[PBEsol+D3(BJ)] Sn5In7 (#25): density of states within about 0.4 eV of the Fermi level = 0.444 states/eV per atom
[r2SCAN] Sc5RuAu4 (P4/mmm), Lu substituting for Sc (site 1 of 3), 5% Lu (remark: doubtful: the k-mesh, or the interpolation on it, may be too coarse): density of states within about 0.4 eV of the Fermi level = 0.622 states/eV per atom
[r2SCAN+SOC] Ti2WTa3C6 (#2): density of states within about 0.4 eV of the Fermi level = 0.325 states/eV per atom
[r2SCAN] Ti2NbTa3C6 (#156), neutral carbon vacancy defect (site 2 of 6), 48-atom supercell: density of states within about 0.4 eV of the Fermi level = 0.306 states/eV per atom
[LDA] MgRuNiGa (F-43m), neutral Ni-on-Ru antisite, 32-atom cell: density of states within about 0.4 eV of the Fermi level = 0.425 states/eV per atom
[PBEsol] SnAuSb (#156): density of states within about 0.4 eV of the Fermi level = 0.462 states/eV per atom
[HSE06] ZnMgSr2 (#225), substitutional lithium impurity at the magnesium site, on 1 of 8 sublattice sites: density of states within about 0.4 eV of the Fermi level = 0.704 states/eV per atom
[BEEF-vdW] Ru2YCP (#15), substitutional lanthanum impurity at the yttrium site, on 1 of 6 sublattice sites: density of states within about 0.4 eV of the Fermi level = 0.377 states/eV per atom
[OFR2] InPd4La2Si3 (#115), substitutional platinum impurity at the palladium site (site 3 of 3), on 1 of 16 sublattice sites: density of states within about 0.4 eV of the Fermi level = 0.559 states/eV per atom
[BEEF-vdW] Ni13Ti3 (#187): density of states within about 0.4 eV of the Fermi level = 1.063 states/eV per atom, spin polarisation near the Fermi level = -21.68 %, largest spin moment on one atom = 0.575 μB
[r2SCAN] Ga4YSr (#119), substitutional scandium impurity at the strontium site, on 1 of 5 sublattice sites: density of states within about 0.4 eV of the Fermi level = 0.471 states/eV per atom
[MS-PBEl] Sn3In (#139), substitutional cadmium impurity at the indium site, on 1 of 9 sublattice sites: density of states within about 0.4 eV of the Fermi level = 0.512 states/eV per atom
[r2SCAN] phi-In2Ag (#140), substitutional ruthenium impurity at the indium site, 25% Ru substitution: density of states within about 0.4 eV of the Fermi level = 0.519 states/eV per atom
[HSE06] BiTi4N2S (#187), substitutional zirconium impurity at the titanium site (site 1 of 2), on 1 of 16 sublattice sites: density of states within about 0.4 eV of the Fermi level = 0.371 states/eV per atom
[r2SCAN-L] Cr2Ta2C3 (P-1), neutral Cr interstitial, 35-atom cell: density of states within about 0.4 eV of the Fermi level = 0.542 states/eV per atom
[HSE12s] Al11RhLa (#2): density of states within about 0.4 eV of the Fermi level = 0.341 states/eV per atom